Computed values

compound, case, functional, remark, vertical emission energy if radiative (electron capture at charge -1) [eV], vertical photoionization energy (electron release from charge -2) [eV]
m-HfO2, "hafnium-site silver, μ_tot(q = -1) = 0 μB, μ_tot(q = -2) = 1 μB", r2SCAN, such energies were too low in their lab check, 1.93, 3.98